## RuAl (Pm-3m), Os migration by the vacancy mechanism, on Al's site, paired with a vacancy of Al
RPBE on r2SCAN geometries results
remark: not checked against measurements; an upper bound; a lower path may be missing; activation energies built on it missed their lab check
3D migration barrier: 4.09 eV
highest saddle-point energy for solute jumps, relative to the most stable solute–vacancy pair: 2.28 eV